Relaxed structures from a DFT study of BeSe (F-43m); in tension along [111]

They can include metastable forms, forms that only their symmetry keeps from distorting, and reference structures, such as a clean host or a free molecule. Many lattices were held, and may come from another functional.

The crystal (BeSe), relaxed in r2SCAN with its tensile strain held at 1% and its other strains free:
{"group": "R3m", "cell": {"a": 3.648, "c": 9.04}, "sites": [["Be", "3a", 0, 0, 0.9996], ["Se", "3a", 0, 0, 0.7504]]}

The crystal (BeSe), relaxed in r2SCAN with its tensile strain held at 2.5% and its other strains free:
{"group": "R3m", "cell": {"a": 3.64, "c": 9.174}, "sites": [["Be", "3a", 0, 0, 0.0008], ["Se", "3a", 0, 0, 0.2492]]}

The crystal (BeSe), relaxed in r2SCAN with its tensile strain held at 5% and its other strains free:
{"group": "R3m", "cell": {"a": 3.629, "c": 9.398}, "sites": [["Be", "3a", 0, 0, 0.0012], ["Se", "3a", 0, 0, 0.2488]]}

The crystal (BeSe), relaxed in r2SCAN with its tensile strain held at 7.5% and its other strains free:
{"group": "R3m", "cell": {"a": 3.619, "c": 9.621}, "sites": [["Be", "3a", 0, 0, 0.9989], ["Se", "3a", 0, 0, 0.7511]]}

The crystal (BeSe), relaxed in r2SCAN with its tensile strain held at 10% and its other strains free:
{"group": "R3m", "cell": {"a": 3.611, "c": 9.845}, "sites": [["Be", "3a", 0, 0, 0.0002], ["Se", "3a", 0, 0, 0.2498]]}

The crystal (BeSe), relaxed in r2SCAN with its tensile strain held at 15% and its other strains free:
{"group": "R3m", "cell": {"a": 3.606, "c": 10.293}, "sites": [["Be", "3a", 0, 0, 0.0044], ["Se", "3a", 0, 0, 0.7456]]}

The crystal (BeSe), relaxed in r2SCAN with its tensile strain held at 13.75% and its other strains free:
{"group": "R3m", "cell": {"a": 3.606, "c": 10.181}, "sites": [["Be", "3a", 0, 0, 0.0029], ["Se", "3a", 0, 0, 0.7471]]}

The crystal (BeSe), relaxed in r2SCAN with its tensile strain held at 12.5% and its other strains free:
{"group": "R3m", "cell": {"a": 3.607, "c": 10.069}, "sites": [["Be", "3a", 0, 0, 0.9983], ["Se", "3a", 0, 0, 0.2517]]}

The crystal (BeSe), relaxed in PBEsol with its tensile strain held at 1% and its other strains free:
{"group": "R3m", "cell": {"a": 3.625, "c": 8.983}, "sites": [["Be", "3a", 0, 0, 0.0004], ["Se", "3a", 0, 0, 0.2496]]}

The crystal (BeSe), relaxed in PBEsol with its tensile strain held at 2.5% and its other strains free:
{"group": "R3m", "cell": {"a": 3.617, "c": 9.116}, "sites": [["Be", "3a", 0, 0, 0.999], ["Se", "3a", 0, 0, 0.751]]}

The crystal (BeSe), relaxed in PBEsol with its tensile strain held at 5% and its other strains free:
{"group": "R3m", "cell": {"a": 3.604, "c": 9.339}, "sites": [["Be", "3a", 0, 0, 0.9984], ["Se", "3a", 0, 0, 0.7516]]}

The crystal (BeSe), relaxed in PBEsol with its tensile strain held at 7.5% and its other strains free:
{"group": "R3m", "cell": {"a": 3.594, "c": 9.561}, "sites": [["Be", "3a", 0, 0, 0.0018], ["Se", "3a", 0, 0, 0.2482]]}

The crystal (BeSe), relaxed in PBEsol with its tensile strain held at 10% and its other strains free:
{"group": "R3m", "cell": {"a": 3.586, "c": 9.783}, "sites": [["Be", "3a", 0, 0, 0.0016], ["Se", "3a", 0, 0, 0.2484]]}

The crystal (BeSe), relaxed in PBEsol with its tensile strain held at 12.5% and its other strains free:
{"group": "R3m", "cell": {"a": 3.58, "c": 10.006}, "sites": [["Be", "3a", 0, 0, 0.9995], ["Se", "3a", 0, 0, 0.7505]]}

The crystal (BeSe), relaxed in PBEsol with its tensile strain held at 17.5% and its other strains free:
{"group": "R3m", "cell": {"a": 3.579, "c": 10.45}, "sites": [["Be", "3a", 0, 0, 0.996], ["Se", "3a", 0, 0, 0.254]]}

The crystal (BeSe), relaxed in PBEsol with its tensile strain held at 16.25% and its other strains free:
{"group": "R3m", "cell": {"a": 3.578, "c": 10.339}, "sites": [["Be", "3a", 0, 0, 0.0026], ["Se", "3a", 0, 0, 0.7474]]}

The crystal (BeSe), relaxed in PBEsol with its tensile strain held at 15% and its other strains free:
{"group": "R3m", "cell": {"a": 3.578, "c": 10.228}, "sites": [["Be", "3a", 0, 0, 0.0014], ["Se", "3a", 0, 0, 0.7486]]}

The crystal (BeSe), relaxed in RPBE with its tensile strain held at 1% and its other strains free:
{"group": "R3m", "cell": {"a": 3.69, "c": 9.144}, "sites": [["Be", "3a", 0, 0, 0.9997], ["Se", "3a", 0, 0, 0.7503]]}

The crystal (BeSe), relaxed in RPBE with its tensile strain held at 2.5% and its other strains free:
{"group": "R3m", "cell": {"a": 3.683, "c": 9.28}, "sites": [["Be", "3a", 0, 0, 0.0007], ["Se", "3a", 0, 0, 0.2493]]}

The crystal (BeSe), relaxed in RPBE with its tensile strain held at 5% and its other strains free:
{"group": "R3m", "cell": {"a": 3.672, "c": 9.506}, "sites": [["Be", "3a", 0, 0, 0.0011], ["Se", "3a", 0, 0, 0.2489]]}

The crystal (BeSe), relaxed in RPBE with its tensile strain held at 7.5% and its other strains free:
{"group": "R3m", "cell": {"a": 3.662, "c": 9.732}, "sites": [["Be", "3a", 0, 0, 0.9992], ["Se", "3a", 0, 0, 0.7508]]}

The crystal (BeSe), relaxed in RPBE with its tensile strain held at 10% and its other strains free:
{"group": "R3m", "cell": {"a": 3.655, "c": 9.959}, "sites": [["Be", "3a", 0, 0, 0.0001], ["Se", "3a", 0, 0, 0.7499]]}

The crystal (BeSe), relaxed in RPBE with its tensile strain held at 15% and its other strains free:
{"group": "R3m", "cell": {"a": 3.65, "c": 10.411}, "sites": [["Be", "3a", 0, 0, 0.9951], ["Se", "3a", 0, 0, 0.2549]]}

The crystal (BeSe), relaxed in RPBE with its tensile strain held at 13.75% and its other strains free:
{"group": "R3m", "cell": {"a": 3.65, "c": 10.298}, "sites": [["Be", "3a", 0, 0, 0.0034], ["Se", "3a", 0, 0, 0.7466]]}

The crystal (BeSe), relaxed in RPBE with its tensile strain held at 12.5% and its other strains free:
{"group": "R3m", "cell": {"a": 3.651, "c": 10.185}, "sites": [["Be", "3a", 0, 0, 0.9979], ["Se", "3a", 0, 0, 0.2521]]}
